Calculated properties

With r2SCAN+rVV10, we obtain for the etch step *AuBr + *Br → AuBr2(g) (the Au is an adatom, and takes Br from the terrace) on Au(111) bearing 3.4 terrace Br per nm² (cell area 1.16 nm²) an Au-Br separation at the saddle point (bond formed in the reaction) of 3.00 angstrom, an Au-Br separation at the saddle point (bond broken in the reaction) of 2.98 angstrom and a lower bound on the imaginary-mode wavenumber of the transition state of 39 cm-1.